Calculated properties

formula; symmetry; functional; remark; total magnetic moment per atom [μB per atom]
WIr3Si4 (tungsten iridium silicide); Pmc2_1, orthorhombic; DFT (r2SCAN); -; 0.00
ZrV2O5 (zirconium vanadium oxide); P2_1/c, monoclinic; r2SCAN+U+rVV10; -; 0.00
Mn2MoIn intermetallic; Fm-3m, cubic; DFT (r2SCAN); -; 1.40
SrFe4V2O12 (strontium iron vanadium oxide); R-3, rhombohedral; r2SCAN+U; -; 0.00
Sc4PtGa3 intermetallic; Amm2, orthorhombic; DFT (r2SCAN); the magnetic order is undecided; 0.07
MgBe3TiB3P3O18; P-6c2, hexagonal; hybrid DFT (HSE06); -; 0.00
AlNb2N3 (aluminum niobium nitride); R-3m, rhombohedral; DFT (r2SCAN); -; 0.00
BeBPO4F2; Fdd2, orthorhombic; r2SCAN0; -; 0.00